Relaxed structures from a DFT study of these cases:
- an O vacancy with added 2 F near the interface of nitrided SiO2 on the polar faces of 4H-SiC
- an O vacancy near the interface of nitrided SiO2 on the polar faces of 4H-SiC

They can include metastable forms and reference structures, such as a clean host or a free molecule. Learned potentials proposed many of the starting structures, and made any amorphous part.

A periodic cell (C83F2H3N13O61Si122, charge -2), relaxed in r2SCAN:
284
Lattice="11.0972 0 0 -0.4268 11.089 0 -0.4669 -0.38 26.8402" pbc="T T T"
C 7.971 0.688 0.553
C 2.003 2.024 0.718
C 3.282 7.266 0.722
C 0.182 7.925 0.69
C 10.112 2.915 0.814
C 6.301 6.547 0.805
N 4.993 1.363 0.932
C 1.195 5.039 0.874
N 8.355 8.784 0.888
N 5.394 9.547 0.884
N 10.529 10.949 0.913
N 7.085 3.6 0.971
N 4.171 4.272 0.969
N 9.227 5.802 1.005
N 2.438 10.229 0.955
Si 7.083 9.989 1.248
Si 9.712 1.116 1.312
Si 6.666 1.909 1.345
Si 3.747 2.586 1.347
Si 5.846 4.859 1.324
Si 7.947 7.038 1.33
Si 5.061 7.779 1.269
Si 1.989 8.522 1.329
Si 10.016 9.263 1.298
Si 1.564 0.299 1.372
Si 0.748 3.311 1.421
Si 8.752 4.125 1.421
Si 2.936 5.497 1.419
Si 4.136 10.731 1.364
Si -0.191 6.229 1.463
C 9.669 1.12 3.224
C 6.695 1.848 3.246
C 4.958 7.785 3.23
C 1.973 8.488 3.24
C 10.11 9.228 3.221
C 7.114 10.018 3.193
C 1.564 0.363 3.265
C 3.696 2.581 3.259
C 0.732 3.32 3.298
C 8.816 4.078 3.301
C 5.837 4.817 3.273
C 2.867 5.551 3.301
C -0.134 6.276 3.322
C 7.978 7.052 3.27
C 4.125 10.726 3.261
Si 6.681 8.277 3.844
Si 8.82 10.472 3.842
Si 6.263 0.131 3.871
Si 3.277 0.863 3.887
Si 0.286 1.593 3.882
Si 8.391 2.347 3.881
Si 5.415 3.099 3.875
Si 2.443 3.821 3.905
Si 10.53 4.551 3.914
Si 7.53 5.33 3.892
Si 4.58 6.058 3.885
Si 1.579 6.774 3.9
Si 9.666 7.524 3.895
Si 3.695 8.996 3.869
Si 0.705 9.723 3.873
C 6.265 0.131 5.786
C 3.279 0.868 5.792
C 0.289 1.6 5.784
C 8.401 2.344 5.786
C 5.421 3.087 5.786
C 2.437 3.826 5.8
C 10.539 4.562 5.804
C 7.546 5.318 5.797
C 4.57 6.055 5.794
C 1.578 6.784 5.803
C 9.681 7.53 5.798
C 6.686 8.276 5.774
C 3.694 9.003 5.789
C 0.715 9.73 5.781
C 8.825 10.473 5.761
Si 1.572 0.364 6.392
Si 9.678 1.103 6.387
Si 6.694 1.855 6.405
Si 3.72 2.595 6.402
Si 0.727 3.33 6.401
Si 8.82 4.081 6.394
Si 5.843 4.819 6.405
Si 2.87 5.557 6.404
Si -0.137 6.299 6.402
Si 7.969 7.043 6.404
Si 4.984 7.778 6.404
Si 1.997 8.508 6.418
Si 10.107 9.249 6.405
Si 7.117 9.99 6.397
Si 4.13 10.724 6.408
C 1.579 0.363 8.283
C 9.683 1.102 8.277
C 6.7 1.86 8.308
C 3.728 2.601 8.292
C 0.73 3.334 8.293
C 8.821 4.086 8.28
C 5.843 4.819 8.31
C 2.872 5.559 8.296
C -0.138 6.305 8.29
C 7.975 7.042 8.313
C 4.987 7.775 8.312
C 1.998 8.508 8.327
C 10.112 9.258 8.31
C 7.121 9.992 8.305
C 4.134 10.726 8.316
Si -0.122 -0.107 8.931
Si 7.98 0.627 8.93
Si 4.993 1.366 8.936
Si 2.03 2.078 8.885
Si 10.088 2.837 8.864
Si 7.125 3.592 8.93
Si 4.141 4.326 8.941
Si 1.159 5.093 8.887
Si 9.262 5.803 8.926
Si 6.268 6.544 8.938
Si 0.286 8.02 8.948
Si 8.406 8.77 8.936
Si 5.415 9.493 8.943
Si 3.284 7.277 8.951
Si 2.425 10.234 8.95
C 10.085 2.837 10.72
C -0.11 -0.095 10.844
C 7.986 0.635 10.837
C 4.992 1.369 10.839
C 2.044 2.071 10.753
C 7.137 3.599 10.834
C 1.164 5.108 10.755
C 9.27 5.803 10.837
C 6.275 6.546 10.843
C 8.413 8.781 10.839
C 4.147 4.33 10.86
C 3.279 7.271 10.866
C 0.278 8.02 10.865
C 5.413 9.485 10.852
C 2.423 10.232 10.869
Si 0.731 3.336 11.154
Si 9.708 1.146 11.439
Si 6.699 1.876 11.446
Si 8.864 4.067 11.438
Si 7.99 7.05 11.44
Si 1.59 0.397 11.502
Si 3.705 2.603 11.465
Si 5.865 4.824 11.482
Si 2.846 5.542 11.489
Si -0.121 6.278 11.488
Si 4.986 7.752 11.494
Si 1.985 8.498 11.486
Si 10.118 9.284 11.48
Si 7.119 10.001 11.46
Si 4.141 10.729 11.464
C 0.736 3.332 12.882
C 9.728 1.175 13.343
C 6.686 1.89 13.32
C 8.003 7.064 13.309
C 3.693 2.617 13.381
C 8.904 4.055 13.363
C 5.908 4.837 13.404
C 2.829 5.507 13.431
C -0.123 6.258 13.448
C 4.972 7.725 13.421
C 1.974 8.491 13.372
C 10.118 9.32 13.395
C 7.114 10.014 13.353
C 4.142 10.719 13.359
C 1.597 0.422 13.5
Si 0.361 1.843 13.906
Si 8.409 2.365 13.933
Si 2.216 3.741 13.896
Si -0.371 4.389 13.907
Si 7.668 5.337 13.934
Si 3.69 8.989 13.93
Si 6.26 0.167 13.96
Si 3.34 0.894 14.015
Si 5.427 3.136 14.007
Si 9.684 7.59 13.964
Si 6.702 8.267 13.979
Si 8.807 10.56 13.96
Si 4.554 5.965 14.068
Si 1.575 6.741 14.083
Si 0.728 9.749 14.076
C 0.737 3.306 15.204
O 7.968 5.462 15.548
H 6.715 8.258 15.46
O 3.646 0.978 15.64
O 8.394 2.205 15.573
O 3.503 8.953 15.553
O 8.555 10.755 15.597
N 6.308 0.421 15.705
O 4.547 5.678 15.71
N 9.522 7.791 15.676
N 5.383 3.117 15.772
N 0.761 9.438 15.824
N 1.653 6.805 15.857
Si 7.928 0.774 16.219
Si 5.062 1.474 16.311
H 0.722 3.281 16.293
Si 2.158 8.443 16.308
Si 8.996 6.339 16.445
O 10.37 5.464 16.707
Si -0.596 8.787 16.705
Si 5.023 4.51 16.766
Si 0.638 6.262 17.175
O 6.123 5.228 17.73
O 8.218 6.812 17.744
O 0.072 7.698 17.716
O 7.923 0.919 17.794
O 2.65 8.421 17.825
O 9.796 9.703 17.831
O 4.909 1.512 17.922
O 3.949 3.927 17.874
Si 6.878 6.408 18.549
O 1.226 5.663 18.576
O 5.975 7.746 18.701
Si 4.014 2.577 18.796
O 0.294 0.658 18.858
O 2.523 1.985 18.982
Si 10.028 10.469 19.237
Si 7.639 0.435 19.313
O 2.09 10.415 19.343
O 6.019 10.416 19.32
Si 2.514 8.854 19.368
Si 1.743 0.728 19.595
O 9.007 -0.262 19.768
Si 5.578 8.903 19.776
O 10.162 6.204 19.938
O 7.452 5.893 19.953
Si 0.7 6.377 19.993
O 3.985 8.811 20.026
O 1.469 7.831 20.071
O 7.486 1.789 20.17
O 4.651 2.738 20.253
O -0.368 9.796 20.568
Si 8.853 5.609 20.728
O 8.877 3.984 20.901
O 6.354 8.565 21.135
O 1.46 0.816 21.195
Si 7.915 2.776 21.405
O 1.111 5.658 21.369
Si 5.094 2.516 21.803
Si 0.219 10.643 21.859
O 6.498 3.324 21.985
O 5.464 0.961 22.149
O 8.842 6.346 22.139
O 7.529 10.692 22.098
O 8.749 1.975 22.547
F 4.475 5.341 22.467
Si 6.774 9.318 22.494
O 10.524 0.067 22.757
O 3.88 2.822 22.791
O 1.239 9.839 22.821
Si 8.988 0.438 23.011
Si 1.236 5.668 22.986
O 6.434 6.359 23.123
O 7.868 8.484 23.305
O 5.455 9.739 23.329
O 1.666 4.164 23.353
Si 7.895 6.861 23.351
Si 5.308 0.146 23.55
O 2.267 6.79 23.485
O -0.133 6.03 23.758
O 3.744 0.081 23.863
Si 5.163 5.618 23.947
Si 3.038 3.557 23.968
Si 2.06 10.224 24.187
O 8.623 0.048 24.555
O 4.614 7.067 24.599
O 3.897 4.675 24.684
F 6.226 4.662 24.725
O 6.116 0.834 24.796
O 8.588 6.492 24.755
Si 3.051 7.343 24.786
O 2.638 8.913 24.894
O 2.525 2.441 25.032
Si 10.069 6 25.098
O 1.518 0.008 25.154
O -0.133 2.029 25.226
O 8.224 2.357 25.378
Si 7.576 0.854 25.523
O 9.957 4.417 25.48
Si 1.364 1.544 25.68
Si 9.699 2.865 25.834
O -0.351 7.107 26.123
O 2.5 6.665 26.162
H 0.778 4.669 26.624

A periodic cell (C83F2H3N13O61Si122, charge -1, net moment 1 μB), relaxed in r2SCAN:
284
Lattice="11.0972 0 0 -0.4268 11.089 0 -0.4669 -0.38 26.8402" pbc="T T T"
C 7.96 0.733 0.554
C 2.008 2.054 0.728
C 3.268 7.304 0.727
C 0.211 7.95 0.71
C 10.116 2.946 0.793
N 4.984 1.385 0.938
C 1.195 5.06 0.876
N 8.367 8.892 0.911
N 5.381 9.572 0.902
N 10.535 10.989 0.907
N 7.069 3.629 0.972
N 4.151 4.278 0.978
N 9.257 5.796 1.009
C 6.186 6.541 1.046
Si 7.965 7.081 1.021
N 2.429 10.255 0.958
Si 9.714 1.148 1.31
Si 10.021 9.306 1.296
Si 7.088 10.036 1.274
Si 1.557 0.328 1.38
Si 6.66 1.926 1.357
Si 3.733 2.592 1.376
Si 0.745 3.336 1.432
Si 8.762 4.151 1.434
Si 5.797 4.794 1.423
Si 2.921 5.522 1.435
Si 4.978 7.868 1.371
Si 1.971 8.556 1.355
Si 4.121 10.763 1.383
Si -0.193 6.25 1.477
C 9.663 1.144 3.218
C 7.961 7.07 3.221
C 10.113 9.249 3.215
C 7.103 10.047 3.204
C 1.558 0.385 3.268
C 6.687 1.868 3.252
C 3.69 2.599 3.274
C 0.725 3.34 3.3
C 8.809 4.093 3.303
C 5.826 4.827 3.313
C 2.86 5.574 3.306
C -0.138 6.294 3.327
C 4.95 7.809 3.272
C 1.977 8.508 3.252
C 4.116 10.748 3.273
Si 6.701 8.288 3.843
Si 8.817 10.491 3.842
Si 6.256 0.15 3.889
Si 3.265 0.881 3.905
Si 0.278 1.612 3.889
Si 8.385 2.365 3.89
Si 5.407 3.102 3.906
Si 2.433 3.84 3.917
Si 10.522 4.572 3.921
Si 7.538 5.369 3.886
Si 4.565 6.075 3.915
Si 1.567 6.796 3.914
Si 9.638 7.539 3.871
Si 3.683 9.027 3.902
Si 0.698 9.742 3.882
C 6.255 0.147 5.795
C 3.269 0.883 5.802
C 0.28 1.615 5.786
C 8.392 2.357 5.789
C 5.412 3.099 5.801
C 2.428 3.843 5.806
C 10.529 4.576 5.806
C 7.538 5.333 5.795
C 4.56 6.07 5.807
C 1.57 6.8 5.809
C 9.67 7.545 5.786
C 6.679 8.291 5.775
C 3.686 9.02 5.805
C 0.708 9.744 5.785
C 8.818 10.488 5.758
Si 1.561 0.378 6.401
Si 9.669 1.116 6.392
Si 6.688 1.867 6.418
Si 3.709 2.61 6.415
Si 0.715 3.344 6.408
Si 8.81 4.096 6.398
Si 5.838 4.833 6.416
Si 2.858 5.572 6.418
Si -0.151 6.315 6.403
Si 7.962 7.057 6.405
Si 4.981 7.794 6.416
Si 1.986 8.522 6.43
Si 10.096 9.26 6.404
Si 7.11 10.002 6.401
Si 4.122 10.741 6.423
C 1.567 0.373 8.287
C 9.673 1.111 8.278
C 6.69 1.87 8.314
C 3.716 2.612 8.299
C 0.719 3.344 8.295
C 8.811 4.096 8.281
C 5.833 4.829 8.314
C 2.861 5.569 8.302
C -0.15 6.315 8.29
C 7.965 7.051 8.313
C 4.977 7.785 8.317
C 1.987 8.518 8.332
C 10.102 9.266 8.308
C 7.111 10.002 8.306
C 4.123 10.737 8.324
Si -0.134 -0.1 8.933
Si 7.97 0.635 8.934
Si 4.982 1.375 8.943
Si 2.018 2.087 8.89
Si 10.076 2.846 8.866
Si 7.116 3.601 8.935
Si 4.13 4.335 8.948
Si 1.146 5.103 8.891
Si 9.25 5.812 8.929
Si 6.258 6.554 8.943
Si 8.396 8.777 8.937
Si 5.406 9.502 8.947
Si 3.273 7.287 8.957
Si 0.273 8.028 8.951
Si 2.413 10.243 8.957
C 10.072 2.842 10.721
C -0.123 -0.091 10.844
C 7.975 0.639 10.837
C 4.979 1.374 10.842
C 2.03 2.075 10.755
C 7.125 3.603 10.836
C 1.151 5.113 10.758
C 9.258 5.807 10.839
C 6.263 6.551 10.846
C 8.401 8.784 10.838
C 4.134 4.335 10.863
C 3.267 7.277 10.87
C 0.265 8.024 10.866
C 5.401 9.49 10.853
C 2.41 10.236 10.873
Si 0.718 3.341 11.157
Si 9.696 1.15 11.439
Si 6.688 1.879 11.445
Si 8.852 4.07 11.441
Si 7.977 7.054 11.441
Si 1.575 0.401 11.504
Si 3.691 2.607 11.466
Si 5.853 4.828 11.483
Si 2.832 5.547 11.492
Si -0.135 6.282 11.49
Si 4.974 7.756 11.497
Si 1.971 8.502 11.49
Si 10.105 9.286 11.478
Si 7.107 10.004 11.457
Si 4.128 10.732 11.465
C 0.722 3.334 12.883
C 9.715 1.176 13.341
C 6.674 1.887 13.317
C 7.988 7.063 13.31
C 7.102 10.012 13.348
C 3.677 2.616 13.379
C 8.89 4.055 13.366
C 5.894 4.836 13.403
C 2.815 5.507 13.434
C 4.958 7.726 13.424
C 1.958 8.492 13.377
C 10.104 9.317 13.392
C 4.128 10.717 13.358
C 1.58 0.422 13.5
C -0.14 6.258 13.45
Si 0.347 1.844 13.906
Si 8.396 2.363 13.932
Si 2.202 3.741 13.898
Si -0.386 4.388 13.909
Si 7.653 5.336 13.933
Si 3.676 8.989 13.932
Si 8.797 10.557 13.949
Si 6.248 0.162 13.95
Si 3.323 0.891 14.01
Si 5.412 3.13 13.995
Si 9.667 7.59 13.965
Si 6.689 8.268 13.979
Si 4.541 5.965 14.066
Si 1.557 6.739 14.082
Si 0.709 9.749 14.076
C 0.724 3.305 15.205
O 7.948 5.461 15.549
H 6.702 8.263 15.461
O 3.629 0.965 15.636
O 8.38 2.192 15.574
O 3.484 8.952 15.558
O 8.554 10.737 15.588
N 6.298 0.405 15.698
O 4.54 5.673 15.71
N 9.501 7.788 15.68
N 5.368 3.097 15.758
N 0.733 9.436 15.827
N 1.629 6.803 15.86
Si 7.922 0.751 16.199
Si 5.05 1.457 16.295
H 0.709 3.28 16.294
Si 2.13 8.444 16.293
Si 8.984 6.33 16.439
Si 5.005 4.486 16.741
O 10.355 5.451 16.706
Si -0.62 8.783 16.712
Si 0.614 6.259 17.174
O 6.129 5.151 17.715
O 0.029 7.683 17.729
O 7.939 0.855 17.779
O 3.914 3.915 17.844
O 8.219 6.781 17.759
O 2.594 8.418 17.819
O 4.891 1.494 17.909
O 9.785 9.702 17.85
Si 6.879 6.326 18.532
O 1.192 5.652 18.583
O 5.942 7.641 18.692
Si 3.993 2.568 18.759
O 0.254 0.667 18.898
O 2.507 1.982 18.997
Si 7.62 0.355 19.273
O 6.015 10.324 19.278
Si 10.008 10.457 19.261
Si 2.461 8.85 19.355
O 2.052 10.414 19.36
Si 1.714 0.733 19.608
Si 5.527 8.825 19.722
O 8.552 10.786 19.811
O 7.468 5.762 19.919
Si 0.721 6.346 20.016
O 3.939 8.78 19.987
O 7.423 1.704 20.134
O 10.186 6.142 20.105
O 1.424 7.831 20.081
O 4.66 2.759 20.206
O -0.375 9.793 20.595
Si 8.834 5.472 20.745
O 8.939 3.842 20.877
O 6.235 8.454 21.109
O 1.447 0.824 21.216
Si 7.936 2.655 21.357
O 1.292 5.634 21.354
Si 5.164 2.5 21.715
O 6.556 3.31 21.926
Si 0.233 10.633 21.874
O 5.514 0.952 22.083
O 8.612 6.117 22.189
O 7.654 10.316 22.222
F 4.731 5.719 22.402
O 8.667 1.757 22.49
Si 6.594 9.14 22.509
O 3.999 2.866 22.746
O 10.555 0.005 22.824
O 1.288 9.852 22.827
Si 8.992 0.266 23.044
Si 1.449 5.722 22.959
O 5.31 9.755 23.262
O 1.976 4.29 23.438
O 7.189 8.012 23.433
Si 5.305 0.195 23.508
Si 7.873 6.578 23.537
O 2.445 6.89 23.453
O 0.088 6 23.74
O 3.739 0.216 23.828
O 6.744 5.493 23.944
Si 5.163 5.728 23.939
Si 3.255 3.521 24.009
Si 2.091 10.318 24.172
O 8.635 -0.01 24.611
O 8.998 6.829 24.615
O 4.714 7.149 24.581
O 6.158 0.855 24.736
O 4.348 4.529 24.667
Si 3.134 7.482 24.79
O 2.727 9.033 24.905
O 1.545 0.094 25.133
O 2.659 2.489 25.092
Si 10.292 6.058 25.077
O -0.043 2.168 25.213
O 8.278 2.362 25.328
O 9.93 4.495 25.419
Si 7.599 0.868 25.523
Si 1.421 1.619 25.697
Si 9.731 2.929 25.815
O 2.667 6.704 26.132
F 7.264 6.667 26.225
O -0.133 7.105 26.151
H 0.781 4.676 26.626

A periodic cell (C83F2H3N13O61Si122), relaxed in r2SCAN:
284
Lattice="11.0972 0 0 -0.4268 11.089 0 -0.4669 -0.38 26.8402" pbc="T T T"
C 7.991 0.706 0.546
C 2.033 2.062 0.713
C 3.328 7.3 0.698
C 0.23 7.95 0.676
C 10.136 2.94 0.805
C 6.348 6.566 0.798
N 5.015 1.386 0.921
C 1.23 5.063 0.86
N 8.391 8.798 0.888
N 5.417 9.573 0.876
N 2.462 10.259 0.939
N 10.555 10.978 0.897
N 7.108 3.62 0.961
N 4.204 4.293 0.957
N 9.264 5.834 1.007
Si 9.737 1.139 1.311
Si 6.69 1.911 1.347
Si 5.035 7.877 1.336
Si 2.014 8.557 1.319
Si 10.063 9.296 1.287
Si 7.116 10.016 1.258
Si 1.588 0.33 1.363
Si 3.766 2.598 1.354
Si 0.774 3.337 1.424
Si 8.789 4.143 1.432
Si 5.852 4.788 1.411
Si 2.96 5.525 1.418
Si 8.074 7.093 1.408
Si 4.149 10.768 1.363
Si -0.14 6.256 1.464
C 9.693 1.139 3.214
C 6.72 1.868 3.239
C 5.003 7.792 3.23
C 2.007 8.503 3.222
C 10.14 9.245 3.205
C 7.14 10.037 3.188
C 1.589 0.385 3.25
C 3.722 2.603 3.252
C 0.756 3.342 3.291
C 8.841 4.097 3.297
C 5.866 4.846 3.285
C 2.895 5.573 3.289
C -0.107 6.295 3.315
C 7.991 7.068 3.28
C 4.152 10.745 3.25
Si 8.85 10.493 3.845
Si 6.287 0.151 3.877
Si 3.297 0.881 3.89
Si 0.31 1.612 3.884
Si 8.417 2.361 3.888
Si 5.436 3.103 3.89
Si 2.463 3.839 3.909
Si 10.558 4.569 3.921
Si 7.566 5.338 3.918
Si 4.593 6.073 3.907
Si 1.604 6.795 3.904
Si 9.703 7.546 3.905
Si 6.713 8.309 3.871
Si 3.717 9.02 3.874
Si 0.734 9.744 3.869
C 6.285 0.147 5.779
C 3.299 0.883 5.784
C 0.309 1.615 5.775
C 8.421 2.359 5.781
C 5.441 3.104 5.781
C 2.456 3.843 5.793
C 10.557 4.577 5.799
C 7.565 5.333 5.799
C 4.589 6.07 5.793
C 1.597 6.799 5.795
C 9.698 7.545 5.791
C 6.706 8.291 5.775
C 3.717 9.015 5.778
C 0.736 9.743 5.769
C 8.846 10.487 5.752
Si 1.59 0.378 6.395
Si 9.698 1.118 6.391
Si 6.715 1.869 6.412
Si 3.736 2.61 6.407
Si 0.744 3.343 6.405
Si 8.841 4.092 6.404
Si 5.86 4.832 6.419
Si 2.884 5.571 6.413
Si -0.118 6.312 6.408
Si 7.988 7.057 6.417
Si 5.002 7.793 6.417
Si 2.015 8.521 6.421
Si 10.127 9.266 6.408
Si 7.138 10.008 6.406
Si 4.149 10.74 6.412
C 1.591 0.373 8.276
C 9.696 1.113 8.271
C 6.713 1.871 8.303
C 3.74 2.612 8.287
C 0.743 3.345 8.287
C 8.834 4.097 8.277
C 5.855 4.83 8.308
C 2.884 5.571 8.293
C -0.126 6.317 8.286
C 7.989 7.052 8.31
C 4.999 7.786 8.308
C 2.012 8.519 8.319
C 10.126 9.268 8.303
C 7.134 10.003 8.3
C 4.146 10.736 8.309
Si -0.11 -0.097 8.933
Si 7.993 0.638 8.932
Si 5.004 1.375 8.937
Si 2.041 2.087 8.886
Si 10.1 2.846 8.867
Si 7.138 3.601 8.934
Si 4.151 4.335 8.945
Si 1.17 5.103 8.89
Si 9.274 5.813 8.932
Si 6.279 6.555 8.943
Si 8.419 8.78 8.939
Si 5.427 9.504 8.945
Si 3.294 7.288 8.956
Si 0.298 8.03 8.951
Si 2.436 10.244 8.952
C 2.048 2.077 10.748
C 10.09 2.844 10.717
C -0.105 -0.089 10.84
C 7.993 0.642 10.831
C 4.997 1.374 10.833
C 7.143 3.605 10.83
C 1.169 5.114 10.752
C 9.276 5.809 10.835
C 6.279 6.553 10.839
C 8.419 8.787 10.833
C 5.419 9.492 10.845
C 4.151 4.337 10.854
C 3.284 7.279 10.863
C 0.283 8.026 10.861
C 2.428 10.237 10.864
Si 0.736 3.342 11.156
Si 9.713 1.152 11.44
Si 6.705 1.881 11.443
Si 8.869 4.072 11.443
Si 7.994 7.055 11.44
Si 1.593 0.402 11.503
Si 3.709 2.609 11.462
Si 5.869 4.83 11.479
Si 2.849 5.548 11.491
Si -0.118 6.284 11.492
Si 4.99 7.76 11.495
Si 1.988 8.504 11.49
Si 10.122 9.288 11.48
Si 7.125 10.007 11.456
Si 4.144 10.733 11.462
C 0.736 3.336 12.881
C 9.728 1.178 13.341
C 6.688 1.891 13.311
C 7.999 7.065 13.305
C 7.115 10.016 13.343
C 3.691 2.619 13.371
C 8.903 4.058 13.366
C 5.905 4.839 13.393
C 2.827 5.511 13.429
C -0.127 6.261 13.447
C 4.97 7.731 13.419
C 1.969 8.493 13.375
C 10.114 9.319 13.392
C 4.139 10.718 13.352
C 1.593 0.423 13.494
Si 6.259 0.165 13.945
Si 0.361 1.846 13.905
Si 8.408 2.365 13.935
Si 2.216 3.744 13.895
Si -0.372 4.391 13.909
Si 7.66 5.339 13.93
Si 3.684 8.991 13.935
Si 3.335 0.894 14.002
Si 5.426 3.135 13.991
Si 9.676 7.59 13.966
Si 6.7 8.271 13.976
Si 8.807 10.561 13.953
Si 4.554 5.97 14.058
Si 1.568 6.74 14.085
Si 0.719 9.751 14.078
C 0.74 3.308 15.203
O 7.933 5.465 15.547
H 6.711 8.267 15.457
O 3.637 0.974 15.626
O 8.388 2.194 15.576
O 3.484 8.95 15.559
O 8.556 10.744 15.591
N 6.303 0.41 15.688
O 4.553 5.685 15.699
N 9.493 7.788 15.678
N 5.382 3.108 15.752
N 0.733 9.435 15.829
N 1.629 6.801 15.863
Si 7.921 0.756 16.204
Si 5.058 1.465 16.284
H 0.727 3.282 16.292
Si 2.132 8.441 16.303
Si 8.969 6.332 16.442
Si 5.009 4.499 16.736
O 10.343 5.455 16.694
Si -0.63 8.785 16.709
Si 0.601 6.259 17.172
O 6.103 5.181 17.733
O 0.026 7.689 17.726
O 7.897 0.865 17.785
O 3.9 3.92 17.813
O 8.205 6.774 17.768
O 2.598 8.409 17.828
O 9.746 9.688 17.843
O 4.894 1.499 17.895
Si 6.854 6.36 18.545
O 1.144 5.651 18.595
Si 3.973 2.57 18.722
O 5.942 7.691 18.71
O 0.251 0.656 18.838
O 2.488 1.978 18.934
Si 9.987 10.472 19.234
Si 7.601 0.394 19.296
Si 2.452 8.846 19.363
O 2.043 10.411 19.354
O 6.007 10.35 19.358
Si 1.702 0.734 19.56
O 8.98 -0.241 19.805
Si 5.516 8.843 19.771
O 7.407 5.832 19.963
Si 0.651 6.372 20.006
O 3.924 8.787 20.017
O 7.4 1.753 20.147
O 10.108 6.208 20.081
O 1.409 7.828 20.089
O 4.622 2.753 20.175
O -0.397 9.812 20.573
Si 8.78 5.556 20.779
O 8.855 3.928 20.95
O 1.419 0.859 21.165
O 6.204 8.443 21.174
Si 7.856 2.719 21.38
O 1.13 5.634 21.368
Si 5.062 2.527 21.703
Si 0.2 10.681 21.833
O 6.451 3.34 21.935
O 5.434 0.999 22.123
F 4.435 5.723 22.167
O 8.611 6.248 22.222
O 7.602 10.398 22.175
O 8.597 1.83 22.521
Si 6.595 9.195 22.533
O 3.818 2.905 22.649
O 10.518 0.076 22.771
O 1.248 9.908 22.803
Si 8.956 0.326 23.007
Si 1.196 5.719 22.972
O 5.31 9.798 23.294
Si 5.272 0.224 23.537
O 1.722 4.283 23.47
Si 7.759 6.625 23.528
O 2.172 6.883 23.492
O 7.301 8.156 23.506
O 6.513 5.619 23.655
Si 4.933 5.803 23.675
O -0.199 6.041 23.705
O 3.712 0.219 23.883
Si 3.085 3.563 23.918
Si 2.035 10.341 24.161
O 4.537 7.251 24.284
O 4.164 4.633 24.492
O 8.616 0.003 24.577
Si 2.997 7.498 24.726
O 6.132 0.878 24.77
O 8.625 6.541 24.871
O 2.597 9.036 24.912
O 1.502 0.1 25.142
O 2.612 2.519 25.056
Si 10.112 6.026 25.112
O -0.073 2.125 25.211
O 8.261 2.361 25.357
Si 7.591 0.862 25.509
O 9.97 4.449 25.492
Si 1.406 1.626 25.682
Si 9.727 2.891 25.828
O 2.716 6.7 26.112
O -0.236 7.113 26.107
F 5.969 6.125 26.217
H 0.805 4.685 26.61
